We ran r²SCAN molecular dynamics on the recoil ejection of Si(OH) from the surface of OH/H-terminated Si0.5Ge0.5(100), OH on dimer Si and H on dimer Ge, on alternate sides of the row (one run with Si(OH) recoiling as a unit at an initial 7.605 eV along the outward normal, bound to the surface by 3 Si–Ge bonds, its Si starting 2.10 Å below the uppermost atom, 1.22 nm² supercell at 0 K) and found that its magnetisation integrated within the Si(OH) group's atomic spheres at t = 105.96 fs is 0.18 μ_B and its magnetisation integrated within the Si(OH) group's atomic spheres at t = 131.4 fs is 0.20 μ_B.